First-principles data

Q: What does perturbation theory (r2SCAN) give for BiTeI in R-3m (temperature: 600, bands: hse06, carriers: electrons, doping: 19)?
A: The ε∞ used in AMSET is 9.8.

Task: estimate the r2SCAN result for La2NbCo3Be12 intermetallic in P6/mmm, #191.
Answer: computed electronic band gap 0.00 eV

Task: estimate the r2SCAN with the coupling to phonons result for zirconium nitride (Zr8N7) in Fm-3m, #225.
Answer: linear specific heat coefficient at the r2SCAN level 24.00 mJ/(mol K²)

Task: estimate the r2SCAN, quasi-harmonic to first order result for scandium aluminum oxide (ScAl3O6) in C2/m, #12.
Answer: mean linear thermal expansion coefficient at 300 K from r2SCAN 2.4 ppm/°C, mean linear CTE (300–1000 K, r2SCAN) 4.0 ppm/°C, r2SCAN-calculated mean Grüneisen constant at 300 K 0.38 and r2SCAN thermal pressure coefficient at 300 K 0.70 MPa/K